Computed values

C54 TiSi2 (space group Fddd), (010) surface, 4.1 Å film
functional: PBEsol
nearest-neighbor distance averaged over all atoms: 2.462 Å
slab thickness d between the centres of the outermost atoms: 3.027 Å
closest atom–atom distance: 2.439 Å

Ge1 Ta2 Te1 (space group Imm2), (010) facet, 7.2-Å-thick slab
functional: PBEsol
nearest-neighbor distance averaged over all atoms: 2.624 Å
slab thickness d between the centres of the outermost atoms: 5.776 Å
closest atom–atom distance: 2.487 Å

Al2 Rh1 Ru1, (110) slab, approx. thickness 10 Å, Ge instead of the outermost Al
functional: PBEsol
nearest-neighbor distance averaged over all atoms: 2.550 Å
geometric thickness (center to center of the outermost atoms): 8.506 Å
substituent–host NN distance in the slab: 2.562 Å

Ge2 Pb1 Si1 (space group R3m), (11$\bar{2}$0) facet, 6.3-Å-thick slab
functional: PBEsol
nearest-neighbor distance averaged over all atoms: 2.525 Å
slab thickness d between the centres of the outermost atoms: 5.118 Å
closest atom–atom distance: 2.431 Å